rVV10 predicts that an isolated sheet of ordered SnS1.6Se0.4 (space group C2/m) (2 layers) has a cleavage energy of 0.4 J/m^2.
r²SCAN predicts that a neutral titanium-on-germanium antisite defect in GeHfTi (space group P4/nmm) (24-atom cell) has an average outward movement of the atoms coordinating the defect site of 0.009 angstrom and a greatest distance moved by any host atom of 0.052 angstrom.
PBEsol predicts that the (11-20) surface of GeLa3S2 (space group P-3m1) (8.5 Å film) has a work function Φ of 3.0 eV.
N12 predicts that a neutral missing fluorine atom in LuF3 (lutetium fluoride) (space group Pm-3m) (32-atom cell, Lu-rich) (remark: doubtful: it includes the strain energy of another functional's geometry) has a defect formation energy of 1.7 eV.
LDA predicts that BaMg12SrZn8 (space group P-6m2) (remark: doubtful) has an electronic density of states near the Fermi level (within about 0.4 eV) of 0.390 states/eV per atom.
PBEsol predicts that the (1 1 0) surface of AlTaTiW (space group F-43m) (9.0 Å film) has an electronic density of states near the Fermi level (within about 0.2 eV) of 0.637 states/eV per atom.
N12-SX gives the (10-10) surface of TiMoC2 (space group R-3m) (4.4 Å film) (remark: doubtful: it includes the strain energy of another functional's geometry) a surface energy of 3.9 J/m^2.
HISS predicts that the (11-20) surface of AsIRa2 (space group R-3m) (9.8 Å film) has a computed lowest direct band-gap energy E_dir of 1.484 eV.
DSH gives ordered Hg0.375Zn0.625S (space group Pm) a computed max. energy gap near EF of 2.236 eV and a computed energy of the lowest unoccupied state relative to the highest occupied state of 2.236 eV.
HSE06 predicts that palladium replacing niobium in A15 Nb3Si (space group Pm-3n) (1 in 24) has a substitution energy of -1.0 eV.
PBEsol gives the (1 0 0) surface of BaCoCuF6 (space group C2) (11.2 Å film) an average distance from each atom to its closest neighbor of 1.989 angstrom, a distance between the top and bottom atomic planes of the slab of 10.40 angstrom and a separation of the closest pair of atoms of 1.853 angstrom.
r²SCAN gives CHf2Sn (space group R3m) a lattice constant a of 3.317 angstrom and a lattice parameter c of 21.85 angstrom.
PBEsol+DMFT predicts that Al6CoCu2Ni3 (space group P4mm) has a largest paramagnetic-state d-shell local moment at long times of 0.291 Bohr magnetons and a largest equal-time local magnetic moment of any d shell of 1.332 Bohr magnetons.
LDA gives Hf2SiAsTe2 (space group P-4m2) a formation energy from the elements of -0.8 eV per atom.
PBEsol gives rhenium replacing palladium in InPd3 (space group Pm-3m) (1 in 24) a lattice constant a of 3.971 angstrom, an avg. dopant–NN distance (12 neighbors) of 2.786 angstrom and a relative change in mean atomic volume of 0.095 %.
SG4 gives a neutral In-on-Al antisite (site 2 of 2) in InAlN2 (space group Pmn21) (32-atom cell, from the pure elements) a defect formation energy of 2.9 eV.
BEEF-vdW gives the (1 0 0) surface of ordered Na0.8Li0.2I (space group Immm) (8.9 Å film) (remark: doubtful: it includes the strain energy of another functional's geometry) a surface energy of 0.2 J/m^2.
PBEsol predicts that Co2Fe2Mn (space group C2/m) (remark: doubtful) has a net spin moment of 0.9 μB per atom.
v2-sregTM predicts that Ni3Cu3Sn2 (space group Pmmm) has an electronic density of states near the Fermi level (within about 0.4 eV) of 0.508 states/eV per atom.
PBEsol predicts that BaSi (barium monosilicide) (space group Pnma) has a lattice constant a of 9.211 angstrom, a unit cell dimension b of 4.070 angstrom, a lattice parameter c of 6.357 angstrom, a volumetric mass density of 4.610 g cm⁻³, an average distance from each atom to its closest neighbor of 2.909 angstrom and a separation of the closest pair of atoms of 2.466 angstrom. Measurements on BaSi (Cmcm) find a density of 4.433 g/cm³ (X-ray).
LDA predicts that a neutral missing aluminum atom (site 2 of 5) in Al9CoMo2 (space group P1) (36-atom cell, from the pure elements) (remark: doubtful: it includes the strain energy of another functional's geometry) has a defect formation energy of 2.0 eV.
r²SCAN predicts that a neutral Ge vacancy (site 2 of 7) in Ge7Si (space group P21/m) (64-atom cell) has an average outward movement of the atoms coordinating the defect site of -0.356 angstrom and a greatest distance moved by any host atom of 0.520 angstrom.
PBEsol gives a neutral missing sodium atom (site 1 of 2) in Cl6Na2PbSr (space group R3) (40-atom cell) (remark: doubtful: the moment doesn't fit the electron count, so bands are partly filled on this k-mesh) a net spin magnetic moment per cell of 0.834 Bohr magnetons and a largest local spin magnetic moment μ_spin of 0.044 Bohr magnetons.
MGGAC gives MoV3 (space group Fm-3m) an electronic density of states near the Fermi level (within about 0.2 eV) of 1.407 states/eV per atom and an avg. Fermi velocity vF of 4.206 10⁵ m/s.